Simulation summary

Calculations on a Si atom (bonded to 4 Si at 2.31 to 2.41 Å; 0.9 Å into the Si from the interface) in a stack of nitrided SiO2 on Si(110) with hybrid DFT (HSE06) (remark: one small model of the interface) yield a silicon partial atomic charge (IAO scheme, ground state) of -0.19 e.

With DFT-PBEsol, we obtain for a single Rh adatom at a B step (with a triangular microfacet), with Co in every second site of its edge, of Rh(111) (remark: the same calculation in r2SCAN+rVV10 missed its lab check on barriers; the added element's arrangement is assumed) an upper-terrace diffusion barrier (hopping) of 0.202 eV, an Ed for hopping along the lower side of the step edge of 0.625 eV, an activation energy for hopping down over the step edge, starting at the upper edge of 0.520 eV, an Ehrlich–Schwoebel barrier for hopping (step-descent saddle energy minus terrace saddle energy) of 0.193 eV, a step-descent barrier by exchange, from the upper step edge of 0.168 eV and a Schwoebel barrier for exchange at the step edge (descent saddle less terrace saddle) of -0.159 eV.

With hybrid DFT (HSE06), we obtain for the O_N substitution in the TiN(001)/amorphous Ta2O5/TiN(001) sandwich containing 5.2 extra O per nm² (4.3 Å inside the electrode from interface 1, at a site bonded to 6 Ti, 8.6×10¹³ per cm²) (remark: one site in one model; not checked against measurements) a formation energy at the metal gate Fermi level, chemical potentials from O2 and N2 molecules of -1.47 eV.

Calculations on the reaction [Cl]* + Ru(EtCp)2 → EtCp* + [Cl]Ru(EtCp) (Ru(EtCp)2 = bis(ethylcyclopentadienyl)ruthenium) at a full inhibitor layer of dichlorodimethylsilane (bound by SiMe2Cl2 → SiC2H6Cl* + Cl*; 1.7 per nm²), less one molecule per cell, on bare TiN(100) slab (1.78 nm² cell, gas at 10 Pa) with transition-state theory on r²SCAN+rVV10 (remark: not checked against measurements; with estimated vibrations) yield a log10 A (s⁻¹), reaction from the adsorbed state, 250 °C of 13.5 and a lg(k/s⁻¹) for the reaction starting from the adsorbed state, 250 °C of -7.4.

Calculations on gaseous RuO2I2 (name: diiododioxoruthenium) with CCSD(T)//ωB97X-D3(BJ) (remark: not checked against measurements) yield a vertical ionization energy of 9.46 eV, an adiabatic ionisation energy to the rearranged cation of 9.24 eV and an adiabatic electron affinity of 3.12 eV.

With optB88-vdW//rev-vdW-DF2, we obtain for the CO adsorbate on the Al/Ni-terminated NiAl(110) facet (remark: the same calculation in rev-vdW-DF2 missed its lab check on binding energies) a harmonic ΔG_ads at 200 °C, 10 Pa of -0.09 eV, a harmonic ΔG_ads at 300 °C, 10 Pa of 0.14 eV and a harmonic ΔG_ads at 400 °C, 10 Pa of 0.36 eV.

Calculations on the formation of Ta(CH3O)2N* and CH3OH* from Ta(CH3O)3N* and H* on the nitrogen-terminated (10-11) facet of ε-TaN with harmonic transition-state theory on optB88-vdW//rev-vdW-DF2 (remark: the same calculation in rev-vdW-DF2 missed its lab check on barriers; the saddle is only one stage's, and another may be higher; DFT didn't follow the whole path) yield a log10 of the forward rate constant in s⁻¹ at 200 °C, per site at unit coverages of -9.6, a log10 of the forward rate constant in s⁻¹ at 300 °C, per site at unit coverages of -5.6, a log10 of the forward rate constant in s⁻¹ at 400 °C, per site at unit coverages of -2.8 and a log10(k_rev/s⁻¹) at 300 °C, per site at unit coverages of 4.8.

Calculations on the MoSi2(110) surface step CNH(a) → CN(a) + H(a) (tetragonal phase, Mo/Si-terminated) with rev-vdW-DF2 (remark: this method missed its lab check) yield an energy barrier for the surface reaction from the adsorbed initial state of 1.18 eV.